Crystal  Symmetry  Theory  Magnetic moment [μB/atom]
Na4SiO4  P-421c  r²SCAN  0.00